According to r²SCAN, CoF<sub>6</sub>K<sub>2</sub>Mg in Fm-3m has a magnetic moment of 0.00 μB per atom. At the r2SCAN+rVV10 level, Ca6TeI10 in P-1 shows a mass density of 4.01 g/cm³ and a cohesive energy E<sub>c</sub> of 3.59 eV/atom. According to PBE, niobium oxide dichloride in C2 has a V/N of 24.3 Å³/atom. At the r2SCAN+rVV10 level, AsF<sub>3</sub>Sr<sub>3</sub> in Pm-3m shows a ΔE<sub>f</sub> of -2.78 eV/atom.